First-principles data

crystal	case	functional	remark	calculated mean energy of the second-lowest majority-spin V d level in the gap (above the valence band edge) [eV]	calculated bottom of the second-lowest majority-spin V d level in the gap (above the valence band edge) [eV]	calculated top of the second-lowest majority-spin V d level in the gap (above the valence band edge) [eV]	filling of the second-lowest majority-spin V d level in the gap [%]	share on V of the second-lowest majority-spin V d level in the gap [%]
V-doped 4H-SiC (P6₃mc, 1.3×10²¹ cm⁻³, 2.78% of C sites substituted)	ordered neutral dopant array, h-type site with 4 silicon neighbours, undoped r2SCAN cell, mirror (m) site symmetry, no spin-orbit coupling	HSE06 on r2SCAN geometries	not checked against measurements; another form is close in energy, and other methods may prefer it	1.28	0.94	1.55	100	65